DFT results

Compound, Symmetry, Method, Result
ScCo4Ga3, P4/mmm, r2SCAN, imaginary dielectric function ε_2 (interband only) at 0.5 eV 24; imaginary dielectric function ε_2 (interband only) at 0.75 eV 23; imaginary dielectric function ε_2 (interband only) at 1 eV 17; imaginary dielectric function ε_2 (interband only) at 1.25 eV 19; imaginary dielectric function ε_2 (interband only) at 1.5 eV 20; imaginary dielectric function ε_2 (interband only) at 2 eV 20
LaNiIrAl5, Imm2, r2SCAN, DOS at the Fermi level 0.31 per eV per atom
Cs2MnFe(CN)6 (cesium manganese ferrocyanide), Fm-3m, HSE06, calculated smallest direct gap 5.27 eV
Ba3Pt2Sb4, C2/m, r2SCAN+rVV10, 5p orbital population per Sb atom (occupied states) 4.0; occupied Sb 5p band center relative to the Fermi level -2.86 eV
Ag3Au3Al2, Pmmm, r2SCAN, Au–Al nearest-neighbor distance 2.75 angstrom; smallest silver–silver separation d_min 2.77 angstrom; Ag–Au nearest-neighbor distance 2.79 angstrom
hexagonal Laves phase YOs2, -, r2SCAN, modulus of rigidity (G) 50.3 GPa; Young's modulus of elasticity 140 GPa; Poisson ratio 0.40; ρ_calc 14.5 g/cm³; hydrostatic bulk modulus 224 GPa; Ranganathan–Ostoja-Starzewski anisotropy index 0.09
Th2Cu4GaSi3, P-4m2, r2SCAN, principal EFG component V_zz at the Th site 14.1 ×10²¹ V/m²; asymmetry parameter of the electric field gradient at Th 0.42; magnitude of the Th quadrupole coupling constant 1058 MHz; highest nuclear quadrupole resonance frequency of thorium 307 MHz; principal EFG component V_zz at the Ga site -9.99 ×10²¹ V/m²; asymmetry parameter of the electric field gradient at Ga 0.00
PbInBr3, P21/m, r2SCAN+rVV10 shifted to the HSE06 gap, n(0) 2.28; high-frequency dielectric constant 5.21; real part of the complex refractive index at 589 nm 2.45; birefringence Δn at long wavelengths 0.082; birefringence at a wavelength of 589 nm 0.105; direct absorption onset at α = 1 μm⁻¹ 2.76 eV